DFT results

formula & symmetry & system & method & remark & result & observed \\
\hline
In$_3$NiSc$_4$ & P4/mmm, #123 & neutral $\mathrm{V_{Sc}}$ (13-fold site), supercell size: 32 atoms & r2SCAN & - & mean outward shift of the defect site's first shell of neighbours 0.011 Å; largest shift of a host atom 0.822 Å & - \\
CoZr$_4$P & P4/mcc, #124 & $\mathrm{Rh_{Co}}$, sublattice concentration 1/4 & r2SCAN & - & substitution energy -1.24 eV & - \\
Al$_5$Se$_8$ & F$\bar{4}$3m, #216 & - & PBEsol & - & density of states within about 0.4 eV of the Fermi level 0.437 states/eV per atom & - \\
IrSc$_2$O$_6$ & P4$_2$/mnm, #136 & (001) face, d$_{slab}$ = 4.7 Å & PBEsol & - & density of states within about 0.2 eV of the Fermi level 0.712 states/eV per atom & - \\
Ti$_6$C$_5$F & C2/m, #12 & $\mathrm{O_{C}}$ (site 2 of 3), sublattice concentration 1/20 & HISS & - & density of states within about 0.4 eV of the Fermi level 0.241 states/eV per atom & - \\
Mn$_4$MoTi & F$\bar{4}$3m, #216 & neutral $\mathrm{Ti_{Mo}}$, supercell size: 24 atoms, reference: pure elements & AM05 & doubtful: it includes the strain energy of another functional's geometry & formation energy -0.65 eV & - \\
Ga6Al2N3As5 & P1 & - & LDA & - & calculated gap between filled and empty levels 0.000 eV & - \\
Zr2Rh3Si & R-3m & neutral N interstitial, 24-atom cell & r2SCAN & - & density of states within about 0.4 eV of the Fermi level 0.526 states/eV per atom & - \\
Ti$_2$Sc$_2$N$_3$ & P$\bar{1}$, #2 & $\mathrm{S_{N}}$ (next to 3 Sc and 3 Ti), sublattice concentration 1/15 & PBEsol & - & density of states within about 0.4 eV of the Fermi level 0.402 states/eV per atom & - \\
Cs$_2$PoCl$_2$Br$_4$ & I4/mmm, #139 & $\mathrm{S_{Br}}$, sublattice concentration 1/16 & PBEsol & - & net spin moment of the cell 1 μB; largest spin moment on one atom 0.603 μB & - \\
SnZrTe$_4$ & Imma, #74 & (110) face, d$_{slab}$ = 5.6 Å & r²SCAN+SOC & doubtful & density of states within about 0.2 eV of the Fermi level 0.317 states/eV per atom & - \\
CdMgSe$_2$ & P3m1, #156 & $\mathrm{As_{Se}}$ (site 5 of 6), sublattice concentration 1/24 & M05 & - & calculated widest gap near the Fermi level 1.629 eV; calculated gap between filled and empty levels 0.000 eV; net spin moment of the cell 1 μB; largest spin moment on one atom 0.335 μB & - \\
Ga$_{11}$Ti$_5$ & P4mm, #99 & $\mathrm{Nb_{Ti}}$ (site 5 of 5), 10% Nb-doped & HSE06 & - & density of states within about 0.4 eV of the Fermi level 0.257 states/eV per atom & - \\
AgHf & P4/nmm, #129 & - & r²SCAN+SOC & - & calculated band gap 0.00 eV & - \\
Ga$_4$Co$_3$Mn & P4/mmm, #123 & - & HSEsol & - & magnetic moment 0.65 μB per atom & - \\
Mo$_2$W$_2$STe$_7$ & P3m1, #156 & - & HSE06 & - & calculated widest gap near the Fermi level 0.509 eV; calculated gap between filled and empty levels 0.509 eV & - \\
AlAuS$_2$ & P4$_2$/m, #84 & (101) face, d$_{slab}$ = 12.5 Å & WC & doubtful: it includes the strain energy of another functional's geometry & surface energy 0.45 J/m² & - \\
Zn$_2$PdTi & F$\bar{4}$3m, #216 & neutral $\mathrm{V_{Zn}}$ (next to 4 Pd and 4 Zn), supercell size: 32 atoms & PBEsol & - & density of states within about 0.4 eV of the Fermi level 0.550 states/eV per atom & - \\
Cu$_2$Pt$_3$ & P$\bar{3}$m1, #164 & $\mathrm{Li_{Cu}}$, sublattice concentration 1/14 & PET-OMat-S (machine-learned potential) & - & substitution energy -0.98 eV & - \\
MoW$_2$TaN$_4$ & P$\bar{6}$m2, #187 & - & PET-OMat-S (machine-learned potential) & - & shear modulus (Hill average) 221.1 GPa; Young's modulus (Hill average) 553.1 GPa; elastic constant C11 637.5 GPa; elastic constant C12 259.0 GPa; elastic constant C13 194.0 GPa; elastic constant C33 766.0 GPa & - \\
CoOsBaO$_6$ & P312, #149 & (11$\bar{2}$0) face, d$_{slab}$ = 5.1 Å & PBEsol+U & - & largest spin moment on one atom 2.802 μB & - \\
Ga$_2$ZrHf & I4$_1$md, #109 & (110) face, d$_{slab}$ = 5.4 Å & r2SCAN & - & surface energy 1.67 J/m² & - \\
SbTe & P$\bar{3}$m1, #164 & $\mathrm{Fe_{Sb}}$ (site 2 of 3), sublattice concentration 1/24 & SCAN0 & doubtful & calculated widest gap near the Fermi level 0.417 eV; calculated gap between filled and empty levels 0.417 eV; net spin moment of the cell 5 μB & - \\
BaSr2Zn4 & Immm & - & r²SCAN+SOC & - & density of states within about 0.2 eV of the Fermi level 0.818 states/eV per atom & - \\
AcSCl & F$\bar{4}$3m, #216 & - & r2SCAN & - & volume 29.3 Å³ per atom & - \\
AlGa$_3$Mg$_2$O$_8$ & C2/m, #12 & neutral $\mathrm{V_{Ga}}$ (6-fold site), supercell size: 28 atoms, reference: pure elements & HSE06 & doubtful: it includes the strain energy of another functional's geometry & formation energy 10.08 eV & - \\
HgCd$_5$S$_3$Se$_3$ & P3m1, #156 & $\mathrm{Ga_{Hg}}$, sublattice concentration 1/4 & r²SCAN+rVV10 & - & calculated widest gap near the Fermi level 0.782 eV; calculated gap between filled and empty levels 0.000 eV & - \\
chalcopyrite silver aluminum sulfide & - & - & WC & doubtful: it includes the strain energy of another functional's geometry & formation energy -0.80 eV per atom & - \\
Li2BrI & I-42d & (110) surface, 6.4 Å film & LDA & - & ionization energy 6.73 eV & - \\
RhTaGe & Pnma, #62 & (010) face, d$_{slab}$ = 5.7 Å & PBEsol & - & work function 4.78 eV & - \\
delafossite silver indium oxide & - & $\mathrm{Sc_{Ag}}$, sublattice concentration 1/7 & HSE06 & - & calculated widest gap near the Fermi level 1.274 eV; calculated gap between filled and empty levels 0.495 eV & undoped AgInO2 (α, delafossite, R-3m): band gap 1.9 eV \\
MgZn7SSe7 & Cm & Cu substituting for Zn (site 5 of 5), 7.14% Cu & r2SCAN & doubtful: the moment doesn't fit the electron count, so bands are partly filled on this k-mesh & net spin moment of the cell 0.840 μB; largest spin moment on one atom 0.298 μB & - \\